{"formula": "aqueous cleavage of the Ge-Si bond of GeH2-Si on an edge of a ten-atom cage cut from silicon and capped with H, as on a (100) face, with Si elsewhere (a cluster model of SiGe) by water", "case": "+3 explicit H2O, pure H2O, direct, no adduct, not the lowest path found", "xc": "ωB97M-V/C-PCM//B3LYP-D4", "remark": "this method missed its lab check; ωB97M-V's barriers for Ge and SiGe are far above those from measured etch rates", "overall free-energy barrier ΔG‡ (25 °C, largest climb from the reactants or any earlier minimum) [kJ/mol]": 198.7}
{"formula": "the aqueous cleavage of the Ga-O bond of GaCl2(H2O)-OGa(OH)2(H2O) (a cluster model of Ga2O3) by HCl", "case": "3 further explicit waters, etchant at 1 mol/L, its parts already together, a path on which the metal first binds the new group", "xc": "LC-ωPBE-D3(BJ)/SMD//B3LYP-D4", "remark": "this method missed its lab check; the metal has fewer neighbors than in many solids, so may react far more easily than its film; the metal may hold too few waters; ωB97M-V's barriers on metals are below measured ones; forms with a further bridge, which can be much lower, were left out", "overall free-energy barrier ΔG‡ (25 °C, largest climb from the reactants or any earlier minimum) [kJ/mol]": 38.8, "log10 of the per-bond transition state theory rate in s⁻¹ at 25 °C with 1 M preformed etchant complex": 6.0}
{"formula": "the aqueous cleavage of the B-O bond of B(OH)2-OSi(OH)3 (a cluster model of borosilicate glass) by water", "case": "6 further explicit waters, in pure water, associative path", "xc": "r²SCAN-D4/SMD//B3LYP-D4", "remark": "this method missed its lab check", "overall free-energy barrier ΔG‡ (25 °C, largest climb from the reactants or any earlier minimum) [kJ/mol]": 33.8, "log10(k_Eyring/s⁻¹) per bond at 25 °C in pure water": 6.9}
{"formula": "oxidative attack of H2O2 on the Ga–P bond of the Ga(OH)2(H2O)–PH2 cluster model of GaP in water", "case": "non-concerted oxidation, 1 mol dm⁻³ etchant, no further explicit water molecules", "xc": "ωB97M-V/C-PCM//B3LYP-D4", "remark": "this method missed its lab check; B3LYP-D4 and ωB97M-V disagree, so the saddle may be misplaced; probably too high, as this functional overestimates saddles with a long O-O bond; the metal has fewer neighbors than in many solids, so may react far more easily than its film; the metal may hold too few waters; ωB97M-V's barriers on metals are below measured ones", "overall free-energy barrier ΔG‡ (25 °C, largest climb from the reactants or any earlier minimum) [kJ/mol]": 93.2, "log10 of the Eyring rate constant per bond (s⁻¹) at 25 °C and 1 M etchant": -3.5}
{"formula": "reaction of H3O⁺(aq) with the Nb2O5 model cluster NbO(OH)2-ONbO(OH)2 that hydrolyzes the Nb–O bond", "case": "3 additional explicit water molecules, 1 M etchant, hydrolysis", "xc": "ωB97M-V/SMD//B3LYP-D4", "remark": "this method missed its lab check; the metal has fewer neighbors than in many solids, so may react far more easily than its film; the metal may hold too few waters; ωB97M-V's barriers on metals are below measured ones; forms with a further bridge, which can be much lower, were left out", "overall free-energy barrier ΔG‡ (25 °C, largest climb from the reactants or any earlier minimum) [kJ/mol]": 29.9, "log10 of the Eyring rate constant per bond (s⁻¹) at 25 °C and 1 M etchant": 7.6}
{"formula": "Si-O bond breaking by HF(aq) in SiO2 modeled as a SiF3-OSi(OH)3 cluster", "case": "1 M etchant, 6 more waters treated explicitly, associative channel", "xc": "ωB97M-V/SMD//B3LYP-D4", "remark": "this method missed its lab check", "overall free-energy barrier ΔG‡ (25 °C, largest climb from the reactants or any earlier minimum) [kJ/mol]": 25.2, "log10 of the Eyring rate constant per bond (s⁻¹) at 25 °C and 1 M etchant": 8.4}
{"formula": "two-HF pathway for In–O cleavage in the In(OH)2(H2O)-OIn(OH)2(H2O) model of In2O3 in aqueous solution", "case": "alternative to the lowest reaction path found, bond from metal to entering group formed first, 3 extra explicit waters, c(etchant) = 1 mol/L, etchant fragments already together", "xc": "PBE0-D3(BJ)/SMD//B3LYP-D4", "remark": "this method missed its lab check; the metal has fewer neighbors than in many solids, so may react far more easily than its film; the metal may hold too few waters; ωB97M-V's barriers on metals are below measured ones; forms with a further bridge, which can be much lower, were left out", "overall free-energy barrier ΔG‡ (25 °C, largest climb from the reactants or any earlier minimum) [kJ/mol]": 47.6}
{"formula": "gallium silicate model compound SiF3-OGa(OH)2(H2O) undergoing Si–O cleavage by OH⁻ in aqueous medium", "case": "1 M etchant, 3 more waters treated explicitly, associative channel", "xc": "PBE0-D3(BJ)/SMD//B3LYP-D4", "remark": "this method missed its lab check; the vibrations don't confirm a saddle; the metal has fewer neighbors than in many solids, so may react far more easily than its film; the metal may hold too few waters; forms with a further bridge, which can be much lower, were left out", "overall free-energy barrier ΔG‡ (25 °C, largest climb from the reactants or any earlier minimum) [kJ/mol]": 32.3, "log10 of the Eyring rate constant per bond (s⁻¹) at 25 °C and 1 M etchant": 7.1}